Formula  Symmetry  Method  Effective mass of electrons in the (001) plane [m_e]  Electron effective mass along [001] [m_e]
LiAgMoCl6  P-31c  r2SCAN+U  3.6  2.5
cesium thallium oxide CsTlO2  R-3m, No. 166  DFT-r2SCAN  0.33  0.36